Computed values

| crystal | system | functional | remark | result |
|---|---|---|---|---|
| amorphous InGaZnO_x (In/Ga/Zn molar ratio 1/1/4) | Zn atom (bonded to 4 O; 3.32 Å from the defect) at an O vacancy holding one H (charge -1; as H on metal; the missing O was bonded to 1 In and 2 Zn; nearest metals Zn at 1.6 Å, Zn at 1.8 Å, In at 1.8 Å, In at 2.8 Å and Zn at 2.8 Å) | DFT-r2SCAN | such values missed their lab check; a learned potential made the glass; metals trap two of the electrons, and in HSE06 such forms are almost never as stable as charge +1 | quadrupole coupling C_Q of ⁶⁷Zn 12.5 MHz; field-gradient asymmetry η 0.52 |
| amorphous InGaZnO_x (In/Ga/Zn molar ratio 1/2/1) | Zn atom (bonded to 5 O; 3.62 Å from the defect) at an O vacancy with one H 3.9 Å away (charge -1; as H on metal; the missing O was bonded to 1 In, 2 Ga and 1 Zn; the metals nearest to the vacant site are Ga at 1.8 Å, In at 2.0 Å, In at 2.2 Å, Zn at 2.5 Å and In at 3.2 Å) | LAK on r2SCAN geometries | such values missed their lab check; a learned potential made the glass; the structure isn't a minimum in HSE06; metals trap two of the electrons, and in HSE06 such forms are almost never as stable as charge +1 | quadrupole coupling C_Q of ⁶⁷Zn 19.1 MHz |
| a-In-Zn-O (cation ratio In:Zn = 2:1) | Zn atom (bonded to 4 O; 3.80 Å from the defect) at an O vacancy holding one H (charge -1; as H on metal; the missing O was bonded to 4 In; nearest metals In at 2.0 Å, In at 2.2 Å, In at 2.3 Å, In at 2.6 Å and Zn at 3.5 Å) | HSE06 on r2SCAN geometries | such values missed their lab check; a learned potential made the glass; it may ionize in a larger cell; metals trap two of the electrons, and in HSE06 such forms are almost never as stable as charge +1 | quadrupole coupling C_Q of ⁶⁷Zn 19.8 MHz |
| amorphous InGaZnO_x (In/Ga/Zn molar ratio 1/3/6) | Zn atom (bonded to 4 O; 3.07 Å from the defect) at interstitial H (charge +1; as a hydroxyl; nearest metals Zn at 2.3 Å, Zn at 2.4 Å, Ga at 2.5 Å, Zn at 2.6 Å and Ga at 2.7 Å) | HSE06 on r2SCAN geometries | such values missed their lab check; a learned potential made the glass | quadrupole coupling C_Q of ⁶⁷Zn -16.3 MHz |
| a-In-Zn-O (cation ratio In:Zn = 1:5) | Zn atom (bonded to 4 O; 3.19 Å from the defect) at two interstitial H from a split H2 (charge 0; as one H on metal and a hydroxyl; the metals nearest to either H are Zn at 1.6 Å, Zn at 2.4 Å, Zn at 2.5 Å, In at 2.6 Å and In at 2.7 Å) | LAK on r2SCAN geometries | such values missed their lab check; a learned potential made the glass; includes a lasting rearrangement of the glass | quadrupole coupling C_Q of ⁶⁷Zn -27.1 MHz |
| amorphous In-Zn oxide (In:Zn = 1:2) | Zn atom (bonded to 4 O at 1.92 to 1.97 Å), defect-free, quenched sample 5 | DFT-r2SCAN | such values missed their lab check; a learned potential made the glass | quadrupole coupling C_Q of ⁶⁷Zn -13.6 MHz; field-gradient asymmetry η 0.82 |
| amorphous Ga-Zn oxide (Ga:Zn = 1:5) | Zn atom (bonded to 4 O; 3.43 Å from the defect) at interstitial H (charge -1; as H on metal; nearest metals Zn at 1.6 Å, Zn at 1.6 Å, Zn at 2.8 Å, Zn at 2.9 Å and Zn at 3.2 Å) | DFT-r2SCAN | such values missed their lab check; a learned potential made the glass; usually not the lowest form at this charge; includes a lasting rearrangement of the glass | quadrupole coupling C_Q of ⁶⁷Zn 24.5 MHz; field-gradient asymmetry η 0.78 |
| amorphous Ga-Zn oxide (Ga:Zn = 2:1) | Zn atom (bonded to 4 O; 2.21 Å from the defect) at interstitial H (charge -1; as a hydroxyl; nearest metals Zn at 2.2 Å, Zn at 2.5 Å, Ga at 2.5 Å, Ga at 2.7 Å and Ga at 2.7 Å) | LAK on r2SCAN geometries | such values missed their lab check; a learned potential made the glass; the structure isn't a minimum in HSE06; metals trap two of the electrons; includes a lasting rearrangement of the glass | quadrupole coupling C_Q of ⁶⁷Zn 25.9 MHz |